Calculated properties

We ran r2SCAN+rVV10 on Fm-3m Pt(110) on P-4m2 Ga2AsP(100) [zincblende (110)] (remark: this method failed a lab check: work of separation) and found that its work of separation (WoS) is 3.22 J/m^2.

We ran r2SCAN on Pt/In2AsP(110) and found that its energy per unit interface area is -0.839 J/m^2.